Simulation summary

Crystal  Symmetry  Case  Method  Remark  Result
Pnma SrY2O4(001) on Fd-3m Ge(111)  -  -  r2SCAN+rVV10 with HSE06 band edges  -  valence offset (film less substrate) -3.06 eV; conduction offset (film less substrate) 1.57 eV
MoTeS/hafnium diselenide vdW heterojunction  -  -  r2SCAN+rVV10 with HSE06 band edges  -  electron barrier from the lower sheet into the upper 0.0163 eV
MoTeSe/zirconium disulfide vdW heterojunction  -  -  r2SCAN+rVV10 with HSE06 band edges  this method failed a lab check: barrier for holes  hole barrier from the lower sheet into the upper -1.14 eV
cubic potassium magnesium fluoride (110)/tetragonal AlGaAs2(100) [zincblende (110)], fit 2  -  -  r2SCAN+rVV10  -  work of separation 1.17 J/m²; shortest distance across 1.84 Å; interface dipole -1.98 eV
tetragonal hafnium oxide (100)/tetragonal magnesium hydride (110)  -  -  r2SCAN+rVV10  -  work of separation 1.32 J/m²; shortest distance across 1.91 Å; interface dipole -1.18 eV
ZrNi2Be3(201)  #65  treated as non-magnetic  r²SCAN  -  surface energy 2.3 J/m2
orthorhombic perovskite sodium magnesium fluoride (101)/cubic SrN2O6(100) heterojunction  -  -  r2SCAN+rVV10 with HSE06 band edges  -  valence offset (film less substrate) -0.861 eV; conduction offset (film less substrate) 2.97 eV
trigonal lanthanum oxysulfide (0001)/hexagonal lanthanum bromide (10-10) heterojunction  -  -  r2SCAN+rVV10 with HSE06 band edges  -  valence offset (film less substrate) 2.14 eV; conduction offset (film less substrate) 1.82 eV
cubic sodium fluoride (100)/triclinic HZO(001) [baddeleyite (001)], fit 2  -  -  r2SCAN+rVV10  -  work of separation 0.768 J/m²; shortest distance across 2.03 Å; interface dipole -2.05 eV
monolayer tin monosulfide contacted by 1T-TaS2  -  -  r2SCAN+rVV10 with HSE06 band edges  this method failed a lab check: a barrier's change between two contacts, against spectra  electron barrier 1.80 eV; hole barrier 0.337 eV
cubic lithium chloride (100)/cubic magnesium germanide (110) heterojunction  -  -  r2SCAN+rVV10 with HSE06 band edges  -  valence offset (film less substrate) -4.64 eV; conduction offset (film less substrate) 2.83 eV
cubic TiW(100) [bcc (100)]/cubic calcium sulfide (100)  -  -  r2SCAN+rVV10  -  shortest distance across 2.57 Å; interface dipole 1.48 eV
In0.75Ga0.25As/In0.4375Al0.0625Ga0.5As on InP(001)  -  -  HSE06 + SOC  -  electron barrier from the first layer into the second 0.222 eV; hole barrier from the first layer into the second 0.0802 eV; calculated first layer's gap 0.448 eV; calculated second layer's gap 0.751 eV
rock-salt magnesium oxide (100)/hexagonal molybdenum ditelluride (0001) heterojunction, fit 2  -  -  r2SCAN+rVV10 with HSE06 band edges  -  valence offset (film less substrate) -1.47 eV; conduction offset (film less substrate) 4.02 eV
cubic aluminum arsenide (110)/rhombohedral zinc hexafluorostannate (01-12) heterojunction  -  -  r2SCAN+rVV10 with HSE06 band edges  -  valence offset (film less substrate) 4.72 eV; conduction offset (film less substrate) 0.374 eV
Pnma YF3(101) on P21/c La2SiO5(100)  -  -  r2SCAN+rVV10  -  work of separation 1.14 J/m²; shortest distance across 2.23 Å; interface dipole 1.65 eV
Fm-3m RbCl(110) on F-43m InP(110)  -  -  r2SCAN+rVV10  -  work of separation 0.305 J/m²; shortest distance across 2.57 Å; interface dipole -1.55 eV
anti-ThCr2Si2-type La2BiO2(101)/tetragonal zinc germanium phosphide (110)  -  -  r2SCAN+rVV10  this method failed a lab check: work of separation  work of separation 0.986 J/m²
Cmcm Sr2Ta2O7(010) on Pm-3m BaSnO3(110)  -  -  r2SCAN+rVV10  -  work of separation 1.15 J/m²; shortest distance across 2.36 Å; interface dipole -0.234 eV
L12 VRh3(110)/cubic zinc sulfide (110)  -  -  r2SCAN+rVV10  -  shortest distance across 2.35 Å; interface dipole -0.799 eV
rock-salt potassium fluoride (100)/rhombohedral Sr3P2O8(01-12) heterojunction  -  -  r2SCAN+rVV10 with HSE06 band edges  -  valence offset (film less substrate) -1.72 eV; conduction offset (film less substrate) -0.853 eV
hexagonal titanium(0001)/orthorhombic lanthanum indate (110)  -  -  r2SCAN+rVV10  -  shortest distance across 1.92 Å; interface dipole 1.11 eV
In3Zr4SnTe4  #47  -  r²SCAN  -  net magnetic moment 0.0 μB/atom
α-CdP2(100)/cubic manganese selenide (100)  -  -  r2SCAN+rVV10  -  work of separation 0.670 J/m²; shortest distance across 2.63 Å; interface dipole -0.149 eV